Within PBEsol, wurtzite GaN with In on 8.33% of the cation sites ((0001) film at +2% biaxial strain, one quasi-random Ga44In4N48 cell) (remark: not checked against measurements) is found to have a longitudinal sound speed along c at open circuit of 7.44 km/s. One triplet O2 molecule in a-SiO$_2$ with a low mass density was studied in r2SCAN+rVV10 (remark: not checked against measurements; the glass is a bond-switching model; the search can miss sites where the gas takes an electron or reacts; in some cells the top is approximate, as no saddle converged, or what the saddle joins is unconfirmed), where its barrier to permeation (highest point of the easiest path through the glass, relative to the free gas, median over 5 cells) equals -0.16 eV, its barrier to permeation with zero-point energy (highest point of the easiest path through the glass, relative to the free gas, median over 5 cells) equals -0.15 eV, its barrier to diffusion (highest point of the easiest path through the glass, relative to the lowest site, median over 5 cells) equals 0.13 eV and its barrier to diffusion with zero-point energy (highest point of the easiest path through the glass, relative to the lowest site, median over 5 cells) equals 0.12 eV.